| Crystal | System | Theory | Remark | Result |
|---|---|---|---|---|
| α-cristobalite SiO2(101) with a single-silanol density of 4.9 nm⁻² | band of the antisymmetric N-C stretch of CH3 bonded to N (mixed with the rock of CH3 bonded to N; one mode per cell) at the reacting site after the step O-H* + SiMe2(NMe2)2 → O-SiMe2(NMe2)* + HNMe2, 1.6 nm² surface cell | rev-vdW-DF2 | such values missed their lab check in r2SCAN+rVV10; the product may have lower forms | vibrational frequency in the harmonic approximation 1123 cm⁻¹ |
| hydroxylated (-111) surface of monoclinic HfO2 with 2.3 terminal OH/nm² and 2.3 bridging OH/nm² | band of the bend of OH bonded to two Hf (the higher in wavenumber of 2 such; 2 modes per cell) at the reacting site after the step O-H* + MoOCl4 → O-MoOCl3* + HCl, 1.3 nm² surface cell | PBEsol | such values missed their lab check in r2SCAN+rVV10; other bonds also changed, which the equation doesn't show; the product may have lower forms | intensity-weighted centroid of the harmonic frequencies 1051 cm⁻¹ |
| β-Si3N4(0001) with 6.0 NH2 and 6.0 NH per nm² | gain peak (mostly the symmetric N-H stretch of weakly hydrogen-bonded NH2 bonded to Si) in the infrared difference spectrum (after less before, reacting groups only, field normal to the surface, 20 cm-1 line width) of the step N-H* + Ru(EtCp)(dmpd) → N-Ru(EtCp)* + Hdmpd (dmpd = 2,4-dimethylpentadienyl), 1.5 nm² cell | r2SCAN+rVV10 | such values missed their lab check in r2SCAN+rVV10; the product may have lower forms | vibrational frequency in the harmonic approximation 3451 cm⁻¹ |